First-principles data

| compound | symmetry | method | remark | result |
|---|---|---|---|---|
| Sr3Cr2NbO9 | #164 | r²SCAN+U | has imaginary modes; may be too low, without LO-TO splitting | highest phonon frequency 850 cm-1 |
| SrMnN2 | P21/c | r2SCAN | may be too low, without LO-TO splitting | highest phonon frequency 719 cm-1 |
| Ti7NbN8 | #225 | r2SCAN | - | highest phonon frequency 631 cm-1; mean phonon frequency 379 cm-1; Debye temperature of the mean phonon frequency 728 K; widest phonon gap 202 cm-1; zero point energy 70.6 meV/atom; isochoric specific heat at 298 K 0.552 J/(g K) |
| Sr2ZnS3 | #62 | r2SCAN | - | highest phonon frequency 331 cm-1; highest longitudinal phonon frequency at gamma 331 cm-1; mean phonon frequency 171 cm-1; Debye temperature of the mean phonon frequency 328 K; widest phonon gap 0 cm-1; zero point energy 31.8 meV/atom |
| SrLaRhO4 | #107 | r2SCAN | has imaginary modes; may be too low, without LO-TO splitting | highest phonon frequency 767 cm-1 |
| SnSi2S6 | #15 | r2SCAN | - | highest phonon frequency 587 cm-1; highest longitudinal phonon frequency at gamma 587 cm-1; mean phonon frequency 266 cm-1; Debye temperature of the mean phonon frequency 509 K; widest phonon gap 55 cm-1; zero point energy 49.4 meV/atom |
| Ca2MgS3 | P-3m1 | r2SCAN | - | highest phonon frequency 369 cm-1; highest longitudinal phonon frequency at gamma 369 cm-1; mean phonon frequency 208 cm-1; Debye temperature of the mean phonon frequency 399 K; widest phonon gap 0 cm-1; zero point energy 38.7 meV/atom |
| OsO3F2 | P21/c | r²SCAN+rVV10 | - | highest phonon frequency 1036 cm-1; highest longitudinal phonon frequency at gamma 1036 cm-1; mean phonon frequency 397 cm-1; Debye temperature of the mean phonon frequency 762 K; widest phonon gap 331 cm-1; zero point energy 73.8 meV/atom |
| ZnCoF6 | #148 | r²SCAN+U | - | highest phonon frequency 690 cm-1; highest longitudinal phonon frequency at gamma 681 cm-1; mean phonon frequency 317 cm-1; Debye temperature of the mean phonon frequency 608 K; widest phonon gap 57 cm-1; zero point energy 58.9 meV/atom |
| KSrVO4 | #19 | r2SCAN | - | highest phonon frequency 918 cm-1; highest longitudinal phonon frequency at gamma 918 cm-1; mean phonon frequency 330 cm-1; Debye temperature of the mean phonon frequency 633 K; widest phonon gap 379 cm-1; zero point energy 61.3 meV/atom |
| SrZn2P2 | #164 | r2SCAN | - | highest phonon frequency 323 cm-1; highest longitudinal phonon frequency at gamma 321 cm-1; mean phonon frequency 183 cm-1; Debye temperature of the mean phonon frequency 351 K; widest phonon gap 35 cm-1; zero point energy 34.0 meV/atom |
| Cr2TiO5 | #63 | r²SCAN+U | - | highest phonon frequency 832 cm-1; highest longitudinal phonon frequency at gamma 832 cm-1; mean phonon frequency 416 cm-1; Debye temperature of the mean phonon frequency 798 K; widest phonon gap 0 cm-1; zero point energy 77.3 meV/atom |